Simulation summary

| Compound | Space group | System | Functional | Remark | Result |
|---|---|---|---|---|---|
| Si2GeSn | R3m | +1.5% biaxial strain in the (10-10) plane | PET-MAD-S 1.6 (machine-learned potential) | - | E_strained − E_unstrained 4.999 meV/atom; avg. in-plane stress (+ = tension) 2.078 GPa |
| monoclinic In₄Al₂P₃Sb₃ | Cm | ε_[100] = +3.6%, uniaxial | GGA-PBE | - | E_strained − E_unstrained 7.540 meV/atom; σ (uniaxial, tension positive) 2.346 GPa |
| rhombohedral bismuth cobaltite | R3c | +2% equibiaxial strain in (0001) | LDA | - | E_strained − E_unstrained 9.123 meV/atom; avg. in-plane stress (+ = tension) 6.715 GPa |
| orthorhombic Si₅CGe₄ | Imm2 | +1.5% equibiaxial strain in (001) | LDA | - | E_strained − E_unstrained 4.554 meV/atom; avg. in-plane stress (+ = tension) 2.646 GPa |
| Mo4S3Se4Te | Pm | +1% uniaxial strain along [010] | GFN1-xTB (tight binding) | doubtful: it relaxed to a cell whose proportions differ from the given one's by over 8% | E_strained − E_unstrained 0.718 meV/atom; σ (uniaxial, tension positive) 1.211 GPa |
| rhombohedral MoSTe | R3m | (0001) in-plane biaxial strain of +3%, no out-of-plane cell relaxation | LDA | - | E_strained − E_unstrained 25.80 meV/atom; avg. in-plane stress (+ = tension) 6.338 GPa |
| trigonal TiAsCl | P3m1 | +3% equibiaxial strain in (0001) | optB88-vdW | - | E_strained − E_unstrained 13.46 meV/atom; avg. in-plane stress (+ = tension) 3.115 GPa |
| Mg4GeSiO8 | P3m1 | +3% biaxial strain in the (0001) plane, other dimensions held | LDA | - | E_strained − E_unstrained 14.10 meV/atom; avg. in-plane stress (+ = tension) 6.715 GPa |
| monoclinic Ge₉SnSi₂ | Cm | ε_[010] = +4.5%, uniaxial | PET-OMat-S (machine-learned potential) | - | E_strained − E_unstrained 14.45 meV/atom; σ (uniaxial, tension positive) 4.217 GPa |
| rhombohedral TaNb₃C₂N₂ | R-3m | +1.6% equibiaxial strain in (0001) | MACE-MPA-0 (machine-learned potential) | - | E_strained − E_unstrained 7.058 meV/atom; avg. in-plane stress (+ = tension) 6.413 GPa |
| orthorhombic HfWO₅ | Pmn2₁ | ε_[100] = -3.6%, uniaxial | GGA-PBE | - | E_strained − E_unstrained 14.54 meV/atom; σ (uniaxial, tension positive) -8.625 GPa |
| orthorhombic AuTe₂I | Pmma | -3% equibiaxial strain in (001) | GGA-PBE | - | E_strained − E_unstrained 8.978 meV/atom; avg. in-plane stress (+ = tension) -1.525 GPa |